DFT results

According to r²SCAN+rVV10, the reaction O-H* + ZrCp(NMe2)3 → O-Zr(C5H5)(NMe2)2* + HNMe2 (first ligand exchange) on OH-terminated amorphous HfO$_{2}$ (6.7 OH/nm²) (lateral cell area of 1.19 nm²) (remark: this method missed its lab check on barriers; a barrierless path may exist; one patch of a glass that a learned potential made; other bonds change too; the path ends above the lowest product, and the step's own rise may be far lower) has an overall activation energy, largest rise from any state to a later one, with desorption included of 0.63 eV.
According to rev-vdW-DF2//r²SCAN+rVV10, the ligand transfer F* + PCl3 → Cl* + PFCl2, which hands Cl to a top Li atom (originally bonded to 5 F) on LiF (100) (A = 1.18 nm² per surface cell) (remark: r2SCAN+rVV10 missed its lab check on barriers; the product has a lower form; the products lie above the transition state; the saddle covers only part of the step) has an overall energy barrier, desorption included (largest energy rise from any state to any later state) of 1.91 eV.
According to BEEF-vdW on rescaled rev-vdW-DF2 geometries, outward F diffusion at CoSi(100) (Co/Si termination) (F adlayer at 5.1 at./nm² (4 at./cell), only the most weakly held atom starting below the surface, from its energetically preferred site within a depth of 2.15 Å to its preferred surface site) (remark: not checked against measurements; the saddle leads to a state with another adatom moved) has an E$_{a}$ (overall, without ZPE) of 0.03 eV.
According to RPBE//r²SCAN+rVV10, the etch step *La + *OH + HF(g) → *La-F + H2O(g) (HF turning OH into H2O) on hydroxylated hexagonal La2O3(0001), with 10.0 OH per nm² (1.20 nm² slab model) (remark: not checked against measurements; a better way to the gas may need less; a higher saddle may lie on the way; the saddle covers only a later part of the step; the surface has many forms, and lower ones may exist; the surface is metastable, as it has a lower form) has an overall activation energy (maximum energy rise from any state to any later state, desorption included) of 0.38 eV.
At the RPBE//r²SCAN+rVV10 level, the etch step *AlF2 + *O + HF(g) + HF(g) → *AlF2-F + *O-H + HF(g) (HF splitting its H-F bond over AlF2 and O, with a second HF as the proton's relay) on amorphous Al$_{2}$O$_{3}$ with an areal fluorine density of 7.2 atoms/nm² (Al site, starting bond distances to F/F/O/O = 1.65/1.72/1.79/1.82 Å, 1.11 nm² cell) (remark: not checked against measurements; a better way to the gas may need less; a higher saddle may lie on the way; a lower path may exist; one patch of a glass that a learned potential made; one site of one small amorphous model; the barrier may be largely the molecule's release from another site; the surface is metastable, as it has a lower form) shows an overall activation energy (maximum energy rise from any state to any later state, desorption included) of 1.43 eV.
At the rev-vdW-DF2//r²SCAN+rVV10 level, the reaction N-H* + Ti(NMe2)4 → N-Ti(NMe2)3* + HNMe2 (first ligand exchange) on AlN(10-10), with one NH2 on each top Al and one H on each top N (0.93 nm² cell) (remark: r2SCAN+rVV10 missed its lab check on barriers; other bonds change too; the path ends above the lowest product, and the step's own rise may be far lower) shows an overall activation energy (maximum energy increase from any state to any later state, including desorption) of 1.35 eV.
According to RPBE//r²SCAN+rVV10, the ligand transfer F* + TiCl4 → Cl* + TiFCl3, which hands Cl to a top Ga atom (originally bonded to 5 F) on GaF$_{3}$(01-12) at its fivefold site (A = 2.01 nm² per surface cell) (remark: r2SCAN+rVV10 missed its lab check on barriers; a more strongly bound state lies off this path; no saddle was found; the ligand ends on another atom) has an overall energy barrier, desorption included (largest energy rise from any state to any later state) of 0.41 eV.
At the rev-vdW-DF2 level, inward diffusion of O on Mo/Si-terminated MoSi$_{2}$ (110) (tetragonal) (most weakly bound O adatom at a coverage of 5.6 atoms/nm² (3 per cell), the rest remaining adsorbed, from its most stable surface site to its most stable subsurface site within 2.15 Å of the surface) (remark: not checked against measurements; the saddle leads to a state with another adatom moved) shows an E$_{a}$ (overall, without ZPE) of 1.95 eV, a zero-point vibrational energy (ZPVE) correction to the barrier height of -0.03 eV and a preexponential factor A at 300 °C of 8.5e+12 s⁻¹.
According to RPBE on rescaled rev-vdW-DF2 geometries, inward migration of O at Si-terminated C49-TiSi$_{2}$(021) (axes a < c < b, the most weakly bound atom of an adsorbed layer of 4.9 O atoms/nm² (4 per cell), with the others left on the surface, from its most stable site on the surface to that up to 2.37 Å deep) (remark: not checked against measurements; the real surface would probably be partly covered by its own adatoms) has an E$_{a}$ (overall, without ZPE) of 2.15 eV.
According to rev-vdW-DF2, B in-diffusion at MnP-type RhSi(011) terminated by Si (b<a<c axes, B at 1.3 atoms per nm², from the minimum-energy site in the 0–2.15 Å depth range to the minimum-energy site in the 2.15–4.3 Å depth range) (remark: not checked against measurements; metastable, as a structure with a displaced host atom lies lower) has an E$_{a}$ (overall, without ZPE) of 1.36 eV, a zero-point vibrational energy (ZPVE) correction to the barrier height of -0.01 eV and a preexponential factor A at 300 °C of 6.1e+12 s⁻¹.
According to RPBE on rescaled rev-vdW-DF2 geometries, inward transport of atomic phosphorus at the IrSi (011) facet terminated by silicon (b < a < c, 1.3 × 10¹⁴ cm⁻² P, initial state the most stable surface site, final state the most stable site up to 2.15 Å deep) (remark: not checked against measurements; a lower route may have been missed; the saddle leads to a state with a displaced host atom) has an E$_{a}$ (overall, without ZPE) of 2.26 eV.
According to RPBE on rescaled rev-vdW-DF2 geometries, outward migration of hydrogen at W(100) (1.2 H/nm², most stable site at 2.15–4.3 Å depth → most stable site at depth ≤ 2.15 Å) (remark: the same calculation in rev-vdW-DF2 missed its lab check) has an E$_{a}$ (overall, without ZPE) of 0.34 eV.